Simulation summary

spinel Sn3N4 [Fd-3m] by DFT (PBEsol) => shear modulus G 99 GPa, Young's modulus 249 GPa; vs experiment: shear modulus = 64 GPa (γ, spinel, nanoindentation)
Hf2TeS3 [C2/m] by r2SCAN+rVV10 => density ρ 6.38 g/cm3, ΔE vs. competing phases 15 meV/atom, cohesive energy of the solid 5.77 eV atom⁻¹
YFeSi [P4/nmm] by r2SCAN meta-GGA => net magnetic moment μ 1.00 μB/atom
Pt5Fe3Si [P4/mmm] by r2SCAN meta-GGA => shear modulus G 90 GPa, Young's modulus 237 GPa
Nb3Sb [Pm-3n] by r2SCAN meta-GGA => ΔEf -0.36 eV atom⁻¹
Au7Cd [I4/mmm], (110) surface by r2SCAN meta-GGA (remark: perhaps lowered by a distortion) => E_surf 0.94 J/m²
Al2IrV3 [P6/mmm] by DFT (PBEsol) => ΔEf -0.31 eV atom⁻¹
PdHfLi [P4/nmm] by r2SCAN meta-GGA => average volume per atom 17.0 Å³/atom
NaSr4GaAs2Te3 [P2/m] by r2SCAN+rVV10 => net magnetic moment μ 0.00 μB/atom
Tc4ZrGe2 [R-3m] by r2SCAN meta-GGA (remark: the magnetic order is undecided) => maximum atomic magnetic moment μ_max 0.75 μ_B, magnetization 0.14 T, modulus of the electron spin polarization P(EF) 27 %, ferromagnetic stabilization energy relative to the lowest competing magnetic order 3 meV per magnetic atom
Al3BeLiSi33C36 [Cm] by r2SCAN meta-GGA => average volume per atom 10.3 Å³/atom
NiSb2 [Pnnm], (110) surface, no spin by r2SCAN meta-GGA => electron work function 4.30 eV
TiGa2Ba4TeO12 [C2/m] by r2SCAN meta-GGA => ΔE vs. competing phases 31 meV/atom
Co3Pt4Si [Cmmm] by r2SCAN meta-GGA => average volume per atom 13.9 Å³/atom
Al3BaLiN4 [I4_1/a] by r2SCAN meta-GGA => average volume per atom 12.1 Å³/atom
V2Mn13O30 [R-3] by r2SCAN+U+rVV10 => ΔEf -1.84 eV atom⁻¹